With r²SCAN, we obtain for ScV₂Ga₄ intermetallic (I4/mmm) a DOS within ~0.2 eV of EF of 0.461 states/eV per atom, a Hill shear modulus of 88.96 GPa, a VRH Young's modulus of 217.8 GPa, an elastic stiffness coefficient c11 of 228.4 GPa, an elastic stiffness coefficient c12 of 113.9 GPa and an elastic stiffness coefficient c13 of 61.31 GPa.
With GGA-PBEsol, we obtain for PtCoAl (C2/m) a DOS within ~0.2 eV of EF of 0.899 states/eV per atom, a degree of spin polarisation around EF of -61.35 %, a Hill shear modulus of 84.99 GPa, a VRH Young's modulus of 224.2 GPa, a highest spin magnetic moment among all atomic sites of 1.379 Bohr magnetons and a polycrystalline Poisson's ratio ν (Hill average) of 0.319.
With r²SCAN, we obtain for Mn₃Ni₂ intermetallic (P4/mmm) (remark: doubtful: it relaxed to a cell whose proportions differ from the given one's by over 8%) a DOS within ~0.2 eV of EF of 0.476 states/eV per atom, a degree of spin polarisation around EF of 4.58 %, a highest spin magnetic moment among all atomic sites of 3.875 Bohr magnetons and an orbital contribution to the magnetic moment of the most magnetic element of 0.015 Bohr magnetons.
Calculations on hafnium zirconium cadmium carbide (HfZrCdC) (Amm2) with v2-sregTM yield a DOS within ~0.2 eV of EF of 0.376 states/eV per atom.
Calculations on Mn3FeAl4 (P4/mmm) (-3% uniaxial strain along [001]) with GGA-PBEsol yield a DOS within ~0.2 eV of EF of 0.824 states/eV per atom, a degree of spin polarisation around EF of -71.61 %, a highest spin magnetic moment among all atomic sites of 2.009 Bohr magnetons, a magnetocrystalline anisotropy energy (MAE, easy axis positive) of 0.103 meV/atom, a uniaxial magnetocrystalline anisotropy constant Ku (positive for easy axis) of 1.365 MJ/m³ and an orbital contribution to the magnetic moment of the most magnetic element of 0.048 Bohr magnetons.
Calculations on VAg8 (I4/mmm) (on the lattice of VPt8) with DFT-LDA yield a DOS within ~0.2 eV of EF of 0.652 states/eV per atom, a degree of spin polarisation around EF of 43.65 % and a highest spin magnetic moment among all atomic sites of 2.566 Bohr magnetons.
Calculations on HfNi₄Hg intermetallic (F-43m) with TM yield a DOS within ~0.2 eV of EF of 0.702 states/eV per atom.
Calculations on NbWIr6 (P-6m2) with DFT-LDA yield a DOS within ~0.2 eV of EF of 0.465 states/eV per atom.
With r²SCAN, we obtain for VNbFe₄ intermetallic (F-43m) (remark: doubtful: the cells may be in different spin or electronic states, so their differences needn't come from the stated change) a DOS within ~0.2 eV of EF of 0.674 states/eV per atom, a degree of spin polarisation around EF of 35.25 %, a Hill shear modulus of 100.8 GPa, a VRH Young's modulus of 252.0 GPa, an elastic stiffness coefficient c11 of 283.7 GPa and an elastic stiffness coefficient c12 of 109.8 GPa.
Calculations on CuAg5Sn2 (Pm) with GGA-PBEsol yield a DOS within ~0.2 eV of EF of 0.263 states/eV per atom.
With OFR2, we obtain for BaPdZn₃ intermetallic (Pm-3m) (pressure: 4 GPa) a DOS within ~0.2 eV of EF of 0.491 states/eV per atom.
With HSE, we obtain for La₄SbP₂Te (P2/m) (fixed La₄SbP₂Se cell) a DOS within ~0.2 eV of EF of 0.263 states/eV per atom, a Hill shear modulus of 43.59 GPa, a VRH Young's modulus of 110.6 GPa, a polycrystalline Poisson's ratio ν (Hill average) of 0.269, a polycrystalline longitudinal elastic wave velocity vl of 4.751 km s⁻¹ and an isotropic aggregate VS of 2.670 km s⁻¹.